Pd2Si on 3C-SiC(001) | r²SCAN with HSE06 band edges (remark: this method failed its lab check) | electron barrier: 0.32 eV | hole barrier: 1.90 eV
junction between SrTiO3 and LaAlxIn1−xO3 (x = 0.5), (001) orientation, at the in-plane lattice constant of BiGa0.75Sc0.25O3 | a dielectric-dependent hybrid with spin–orbit coupling | hole barrier from the first layer into the second: 0.349 eV | theoretical first layer's gap: 3.441 eV | theoretical second layer's gap: 6.403 eV
Pnma SrV2O6(001) on R-3m GaGeTe(0001) | r²SCAN+rVV10 | work of separation: 0.27 J/m² | shortest distance across: 3.23 Å | interface dipole: -0.01 eV
film of WN on Ge(110) | r²SCAN with HSE06 band edges (remark: this method failed its lab check) | electron barrier: 0.12 eV | hole barrier: 0.53 eV